Within PBEsol, a vacant O lattice site in zincite (ZnO) (charge +2) (remark: a lower structure may have been missed; this charge state may not be the stable one) is found to have a radial distance r from the vacancy site to each of the 3 nearest Zn atoms of 2.40 angstrom and a d(vac–Zn) for the 4th nearest Zn atom of 2.47 angstrom.